Simulation summary

compound  symmetry  system  theory  remark  result
rhombohedral PbSi4C2Ge3  #160  -  vdW-DF  doubtful: it includes the strain energy of another functional's geometry  formation energy 0.40 eV/atom
tetragonal MgCdGe2O4  #99  -  HSE06@PBE  -  theoretical lowest direct bandgap 1.881 eV
rhombohedral Li4AgCuP2  #160  -  PBEsol  -  hole effective mass (harmonic mean over directions) 0.188 mₑ
GeSi2  P-3m1  +2.4% biaxial strain in the (0001) plane  Tersoff (force field)  -  lowest optical-branch frequency at the BZ center (negative for an imaginary mode) 107.6 cm-1
tetragonal KHF2  -  -0.75% uniaxial deformation along [100]  PBE  -  low-frequency dielectric constant 6.5
monoclinic ordered MoS0.25Se1.75  #6  -2.4% uniaxial deformation along [100]  rev-vdW-DF2  -  hole effective mass (harmonic mean over directions) 1.024 mₑ; strain energy per atom 6.355 meV/atom; tension-positive uniaxial stress -4.139 GPa
triclinic In2GaAl3P2N4  #1  +2.4% (001) biaxial strain  PET-OMat-S+D3(BJ) (machine-learned potential)  -  volume per atom 15.2 Å^3/atom
tetragonal KLaCrO4  #107  -  PBE  -  formation energy -2.38 eV/atom